DFT results

Q: What does transition-state theory on rev-vdW-DF2//r2SCAN+rVV10 give for the reaction SiH3CH3(g) + H* → SiH2CH3* + H2(g) (exchange with a surface group; the two bonds swap partners) at a surface Si atom on hydrogen-covered Si(001) with a (2×1) reconstruction (2.36 nm² cell) (remark: not checked against measurements)?
A: The log10 of the barrier-crossing rate in s⁻¹ per vacant site from the gas phase at 400 °C and 1 Torr is -13.3, the log10 of the barrier-crossing rate in s⁻¹ per vacant site from the gas phase at 600 °C and 1 Torr is -9.6, the log10 of the barrier-crossing rate in s⁻¹ per vacant site from the gas phase at 800 °C and 1 Torr is -7.3, the log10 of the barrier-crossing rate in s⁻¹ per vacant site from the gas phase at 1000 °C and 1 Torr is -5.6, the log10 of the first-order rate constant in s⁻¹ for barrier crossing from the adsorbed state at 400 °C is -4.5 and the log10 of the first-order rate constant in s⁻¹ for barrier crossing from the adsorbed state at 600 °C is -0.6.

Task: estimate the transition-state theory on r2SCAN+rVV10 result for the reaction SiH3CH3(g) + H* → SiH2CH3* + H2(g) (exchange with a surface group; the two bonds swap partners) at a surface Ge atom next to Si on hydrogen-covered Si(001) with a (2×1) reconstruction (2.36 nm² cell) (remark: not checked against measurements).
Answer: log10 of the barrier-crossing rate in s⁻¹ per vacant site from the gas phase at 400 °C and 1 Torr -10.8, log10 of the barrier-crossing rate in s⁻¹ per vacant site from the gas phase at 600 °C and 1 Torr -7.5, log10 of the barrier-crossing rate in s⁻¹ per vacant site from the gas phase at 800 °C and 1 Torr -5.3, log10 of the barrier-crossing rate in s⁻¹ per vacant site from the gas phase at 1000 °C and 1 Torr -3.8 and log10 of the first-order rate constant in s⁻¹ for barrier crossing from the adsorbed state at 400 °C -2.3

Q: What does transition-state theory on RPBE//r2SCAN+rVV10 give for the etch step (*N)2(*NH)ZrF + H2O(g) → (*N)2ZrF(OH)···*NH2 (H2O adding across the Zr-N back bond (to *NH); Zr in place of the reacting Si atom; the site also has a dative bond to *NH) on β-Si3N4(0001) with 6.0 NH2 and 6.0 NH per nm² (1.50 nm² cell) (remark: r2SCAN+rVV10 missed its lab check on barriers)?
A: The log₁₀ of the barrier-crossing rate (s⁻¹ per free site) from the gas phase at 25 °C and 1 Torr is -6.4, the log₁₀ of the barrier-crossing rate (s⁻¹ per free site) from the gas phase at 250 °C and 1 Torr is -3.1 and the log₁₀ of the barrier-crossing rate (s⁻¹ per free site) from the gas phase at 600 °C and 1 Torr is -1.2.

Task: estimate the transition-state theory on HSE06-D3(BJ)//r2SCAN+rVV10 result for the etch step (*O)3Si(OH) + HCOOH(g) → (*O)2Si(OCHO)(OH) + *OH (HCOOH breaking the Si-O back bond) on single-silanol-terminated (101) surface of α-cristobalite SiO2 with a hydroxyl density of 4.9 nm⁻² (1.63 nm² cell) (remark: r2SCAN+rVV10 missed its lab check on barriers).
Answer: log₁₀ of the barrier-crossing rate (s⁻¹ per free site) from the gas phase at 250 °C and 1 Torr -8.6, log₁₀ of the barrier-crossing rate (s⁻¹ per free site) from the gas phase at 600 °C and 1 Torr -4.9, base-10 logarithm of the first-order rate constant in s⁻¹ for reaction of the adsorbed reactant at 25 °C -16.3, base-10 logarithm of the first-order rate constant in s⁻¹ for reaction of the adsorbed reactant at 250 °C -4.2 and base-10 logarithm of the first-order rate constant in s⁻¹ for reaction of the adsorbed reactant at 600 °C 2.3

Task: estimate the transition-state theory on rev-vdW-DF2//r2SCAN+rVV10 result for the reaction SiHCl3(g) + H* → SiHCl2* + HCl(g) (exchange with a surface group; the two bonds swap partners) at a surface Ge atom on H-passivated Ge(111) (1.25 nm² cell) (remark: not checked against measurements).
Answer: log10 r (r in s⁻¹ per free site), from the gas phase at 1 Torr and 300 °C -12.6, log10 r (r in s⁻¹ per free site), from the gas phase at 1 Torr and 400 °C -10.4, log10 r (r in s⁻¹ per free site), from the gas phase at 1 Torr and 500 °C -8.7, log₁₀ of the first-order rate constant for reaction from the adsorbed state, in s⁻¹, at 300 °C -3.2, log₁₀ of the first-order rate constant for reaction from the adsorbed state, in s⁻¹, at 400 °C -0.8 and log₁₀ of the first-order rate constant for reaction from the adsorbed state, in s⁻¹, at 500 °C 0.9

Task: estimate the transition-state theory on RPBE//r2SCAN+rVV10 result for the reaction GeH4(g) + H* → GeH3* + H2(g) (exchange with a surface group; the molecule's Ge atom gives one of its own H atoms to the leaving group, and takes the surface's) at a surface Si atom on H-passivated Si(001)-(2×1) with one C atom immediately below the reaction site (2.36 nm² cell) (remark: not checked against measurements).
Answer: log10 r (r in s⁻¹ per free site), from the gas phase at 1 Torr and 400 °C -11.4, log10 r (r in s⁻¹ per free site), from the gas phase at 1 Torr and 600 °C -7.6, log10 r (r in s⁻¹ per free site), from the gas phase at 1 Torr and 800 °C -5.1 and log10 r (r in s⁻¹ per free site), from the gas phase at 1 Torr and 1000 °C -3.4

Task: estimate the transition-state theory on RPBE//r2SCAN+rVV10 result for the reaction SiH2Cl2 → SiH2Cl* + Cl* (dissociative adsorption) on bare Cu(111) (0.88 nm² cell) (remark: r2SCAN+rVV10 missed its lab check on barriers).
Answer: log10 r (r in s⁻¹ per free site), from the gas phase at 1 Torr and 100 °C -13.8, log10 r (r in s⁻¹ per free site), from the gas phase at 1 Torr and 200 °C -10.6, log10 r (r in s⁻¹ per free site), from the gas phase at 1 Torr and 300 °C -8.5 and log10 r (r in s⁻¹ per free site), from the gas phase at 1 Torr and 400 °C -7.0